Simulation summary

With r²SCAN, we obtain for substitutional C on the Si site near the interface of nitrided SiO2 on 4H-SiC(11-20) (4H-SiC side, 0.9 Å from interface no. 1) (remark: one site in one model; one charge is only metastable; the same calculation in HSE06 missed its lab check) an Et − Ev (+1/0), 4H-SiC of -0.21 eV, an Et − Ev (0/-1), 4H-SiC of 2.84 eV and an Et − Ev (-1/-2), 4H-SiC of 3.37 eV.